| Crystal | Space group | System | Theory | Remark | Result |
|---|---|---|---|---|---|
| the gas-phase oxidative addition Pt(CH3)2(CO)2 + CH4 → PtH(CH3)3(CO)2 | - | - | PW6B95-D3(BJ)//ωB97X-D3(BJ) | the same calculation in ωB97M-V missed its lab check on transition metals' reaction enthalpies; the path may end in a higher isomer of the product | reaction enthalpy at 298 K 155.2 kJ/mol |
| amorphous InGaO_x (In/Ga = 1/1) | - | O atom (bonded to 3 In and 1 Ga; to 2 In and 1 Ga without the defect; 2.92 Å from the defect) at an O vacancy with one H 3.7 Å away (charge -1; as H on metal; the missing O was bonded to 1 In and 2 Ga; the metals nearest to the vacant site are In at 1.5 Å, In at 2.0 Å, In at 2.4 Å, In at 3.3 Å and Ga at 3.3 Å) | DFT-r2SCAN | not checked against measurements; a learned potential made the glass; it may ionize in a larger cell; metals trap two of the electrons, and in HSE06 such forms are almost never as stable as charge +1; without the cell's charged background, about 0.2 eV higher per unit of positive charge; with the core hole its sign may differ | initial-state O 1s binding-energy shift (relative to its element's mean in the defect-free film) -0.23 eV; initial-state O 1s binding-energy shift (relative to the same atom without the defect) 0.00 eV |
| CCHCHCC adsorbed on Rh(100) | - | - | rev-vdW-DF2 | - | shortest bond from adsorbate C to surface Rh 2.02 Å; longest C-C bond length within the adsorbate 1.45 Å; C-H bond length within the adsorbate 1.09 Å |
| reaction Ru(EtCp)(dmpd)* + O* → Ru(EtCp)* + CH3C(CH2)CHC(CH3)CH2O* on Ru(0001) precovered with 5.0 O per nm² | - | 1.59 nm² cell, dmpd: 2,4-dimethylpentadienyl | r2SCAN+rVV10//rev-vdW-DF2 | the same calculation in rev-vdW-DF2 missed its lab check on clean surfaces' barriers; the path may rise further; only an estimate, as no saddle converged | activation barrier from the separately adsorbed reactants 3.08 eV |
| HfO₂ (amorphous) on MoS₂ (monolayer) | - | O atom (bonded to 3 Hf at 1.98 to 2.20 Å; 2.4 Å from the defect's centre; 2.6 Å into the amorphous HfO2 from the interface) at an O dangling bond (backed by three Hf) (charge -1; 1.5 Å into the amorphous HfO2 from the interface) in a stack | HSE06 ΔSCF on HSE06+D3(BJ) geometries | atoms' shifts narrowly missed their lab check; one small model of the interface | core-level O 1s binding-energy shift (relative to the same atom without the defect) -0.22 eV |
| Si(CH3)(CHCH2) adsorbed on Al/Cu-terminated θ-CuAl2(101) | - | - | RPBE//rev-vdW-DF2 | the same calculation in rev-vdW-DF2 missed its lab check; the surface itself rearranges | formation energy (against CH4(g), SiH4(g) and H2(g)) 3.46 eV |
| saturated AlN(101̄0) with one Al–NH₂ bond per topmost Al and one N–H bond per topmost N | - | band of the C-C stretch of CH3 bonded to C (mixed with the rock of CH3 bonded to C; the higher in wavenumber of 2 such; 2 modes per cell) at the reacting site after the step N-H* + Hf(NEtMe)4 → N-Hf(NEtMe)3* + HNEtMe, 0.9 nm² per periodic cell | r2SCAN+rVV10 | not checked against measurements; noisy force constants; the product may have lower forms | infrared intensity (per cell, field normal to the surface) 1.5 km/mol |
| transition state for the gas-phase abstraction reaction Nb(CH₃)₃Cl₂ + O → Nb(CH₂)(CH₃)₂Cl₂ + OH | - | on the triplet surface | ωB97X-D3(BJ) | - | magnitude of the imaginary frequency 1410 cm-1; total Hirshfeld charge on the first reactant's atoms 0.09 e; net spin population on the first reactant's atoms 0.53 |
| Si-I | - | substitutional Se neighboring O in an interstitial position, charge +1, spin 1/2, about Cs symmetry, nucleus: Se with 4 Si at 2.43 to 2.59 Å, part of the defect, 2.59 Å from the atom with the most spin | DFT-HSE06 | probably depends on the cell's size; the isotropic part lacks core polarization; in a test radical the isotropic part was over 25% off the all-electron value | principal ⁷⁷Se hyperfine value (smallest in size) 1525 MHz; principal ⁷⁷Se hyperfine value (middle in size) 1548 MHz; principal ⁷⁷Se hyperfine value (largest in size) 1564 MHz |
| perovskite KTaO3 with 4 Nb for Ta in 8 formula units | - | one quasi-random cell, stress-free, space group Cc, pseudocubic axes a ≤ b ≤ c | DFT (LDA) | the same calculation in PBEsol on the r2SCAN+rVV10 structure missed its lab check | optical permittivity along a 5.75; optical permittivity along b 5.76; optical permittivity along c 5.76 |
| H_i defect in amorphous Sn-Zn oxide, cation ratio Sn:Zn = 1:2 | - | EF − E_CBM = 0, Δμ = 0 with respect to ½H₂ | DFT-r2SCAN | a learned potential made the glass; not checked against measurements | standard deviation over sites of the formation energy (charge +1) 0.18 eV |
| ZnTe | F4̄3m, #216 | K in an interstitial position, chemical potentials referenced to the elemental phases | rev-vdW-DF2 with HSE06 band edges | a lower state may be missing; not checked against measurements | formation energy with Fermi level in mid gap 0.88 eV; most stable charge with Fermi level in mid gap 1 e |
| gaseous MgH(OEt) | - | name: ethoxohydridomagnesium | binary-encounter-Bethe (BEB) theory on Hartree-Fock orbitals with an ωB97M-V threshold | not checked against measurements | total electron-impact ionization cross section at 10 eV 0.0628 Å²; total electron-impact ionization cross section at 12 eV 0.545 Å²; total electron-impact ionization cross section at 15 eV 1.67 Å²; total electron-impact ionization cross section at 20 eV 3.95 Å²; total electron-impact ionization cross section at 30 eV 7.15 Å²; total electron-impact ionization cross section at 50 eV 9.71 Å² |
| baddeleyite-type HfO₂ | - | C-for-O substitution neighboring a Ta-for-Hf substitution, charge +2, spin 1/2, on the O site with 3 Hf at a mean 2.08 Å, about C1 symmetry, nucleus: O with 1 C at 1.44 Å, 1 Ta at 2.19 Å and 2 Hf at 2.22 to 2.23 Å, 1.44 Å from the atom with the most spin | PBEsol on HSE06 geometries | - | isotropic ¹⁷O hyperfine coupling a -4.96 MHz; axial ¹⁷O hyperfine coupling b (A∥ = a + 2b) -12.1 MHz; quadrupole coupling eQVzz/h of ¹⁷O -6.42 MHz; net spin on the atom (in its Voronoi cell) 0.076 electrons |
| Zn on Hf's site near the interface of amorphous HfO2 on amorphous InGa3Zn2O8 | - | 1.0 Å into the amorphous HfO2 from interface 1, at a site bonded to 5 O | TASK | one site in one model; involves a charge at which the stack's own anions bond to each other; the same calculation in HSE06 missed its lab check | effective correlation energy U (charge 0) 0.84 eV |
| Si-terminated C49-TiSi₂(021) surface with one Si atom 5.1 Å below it replaced by H | - | axes a < c < b, H sits at the side of the vacancy, whose formation is included | rev-vdW-DF2 | this method missed its lab check on pure metals; the real surface would probably be partly covered by its own adatoms | substitution energy (H taken from gaseous ½ H2, Si returned to solid Si) 1.86 eV |
| ordered Ga₀.₇₅Al₀.₂₅P | P4̄3m, #215 | As in an interstitial position, ordered alloy, under the most favorable growth conditions for the defect, Δμ_As = 0 eV relative to the elemental phase | r2SCAN with HSE06 band edges | a lower state may be missing; an unsure finite-size correction; not checked against measurements | formation energy with Fermi level at valence band top (charge +5) 3.79 eV; formation energy with Fermi level at valence band top (charge +4) 3.31 eV; formation energy with Fermi level at valence band top (charge +3) 3.08 eV |
| rutile TiO₂ | P4₂/mnm, #136 | Mn-for-Ti substitution, charge 0, spin 3/2, about D2h symmetry, nucleus: O with 1 Mn at 1.93 Å and 2 Ti at 1.94 to 1.99 Å, 1.93 Å from the atom with the most spin, mean of 2 alike | DFT-HSE06 | - | net p spin on the atom (in its PAW sphere) -0.018 electrons |
| amorphous indium gallium zinc oxide with an atomic ratio of In:Ga:Zn = 3:1:1 | - | In atom (bonded to 5 O and 1 H; to 5 O without the defect; 2.25 Å from the defect) at an O vacancy with one H 2.9 Å away (charge -1; as H on metal; the missing O was bonded to 2 In, 1 Ga and 1 Zn; the metals nearest to the vacant site are Ga at 1.4 Å, In at 2.0 Å, In at 2.2 Å, Zn at 2.4 Å and Ga at 3.2 Å) | HSE06 on r2SCAN geometries | such values missed their lab check, which had only other elements; a learned potential made the glass; the structure isn't a minimum in HSE06; it may ionize in a larger cell; metals trap two of the electrons, and in HSE06 such forms are almost never as stable as charge +1; the sign means little, as η is near 1 | quadrupole coupling C_Q of ¹¹⁵In 258 MHz |
| In/Y co-doped zinc-blende AlN (4.17% In and 4.17% Y, as fractions of cation sites) | - | σ = 0, single SQS configuration, Al₄₄In₂Y₂N₄₈ | DFT (LDA) | not checked against measurements | lattice constant a 4.401 Å |
| an O vacancy with added F near the interface of orthorhombic HfO2(100) on amorphous SiO2 | - | 0.7 Å into the orthorhombic HfO2 from interface 1 | TASK | one site in one model; the same calculation in HSE06 missed its lab check | transition level above valence band of orthorhombic HfO2 (+1/-1) 5.44 eV |
| amorphous In-Ga-Zn oxide (In:Ga:Zn = 2:3:1) | - | In atom (with a share of the trapped electrons; neighbours O at 2.15, 2.20, 2.33 and 2.57 Å; nearest metal In at 2.88 Å; 3.06 Å from the defect) at interstitial H (charge -1; as a hydroxyl; nearest metals Ga at 2.4 Å, Ga at 2.8 Å, Zn at 2.8 Å, In at 2.9 Å and In at 3.1 Å) | HSE06 ΔSCF on r2SCAN geometries | not checked against measurements; a learned potential made the glass; it may ionize in a larger cell; metals trap two of the electrons, and in HSE06 such forms are almost never as stable as charge +1; includes a lasting rearrangement of the glass; without the cell's charged background, about 0.2 eV higher per unit of positive charge | core-level In 3d binding-energy shift (relative to its element's mean in the defect-free film) -0.72 eV |
| O vacancy with added H near the interface of HfO₂/SiO₂ on Si(001) (model 2) | - | 2.6 Å inside the amorphous SiO₂ layer from interface 1, the top (001) Si face | DFT-HSE06 | one site in one model; shallow levels aren't counted | stable charge with the Fermi level at the VBM of Si 1 e; stable charge with the Fermi level at the CBM of Si -1 e |
| amorphous InGaO_x (In/Ga = 1/5) | - | Ga atom (neighbours O at 1.82, 1.90, 1.95 and 1.99 Å; nearest metal Ga at 2.90 Å; 2.13 Å from the defect) at an O vacancy holding one H (charge 0; as H on metal; the missing O was bonded to 3 Ga; nearest metals Ga at 1.8 Å, Ga at 2.1 Å, Ga at 2.1 Å, In at 3.2 Å and Ga at 3.4 Å) | DFT-r2SCAN | not checked against measurements; a learned potential made the glass; it may ionize in a larger cell; this method's Ga and In couplings were 30 to 70% too small in two measured radicals; the isotropic part lacks core polarization; this form is never the stable one in HSE06 | isotropic ⁶⁹Ga hyperfine coupling 526 MHz; principal ⁶⁹Ga hyperfine value (smallest in size) 506 MHz; principal ⁶⁹Ga hyperfine value (middle in size) 510 MHz; principal ⁶⁹Ga hyperfine value (largest in size) 564 MHz |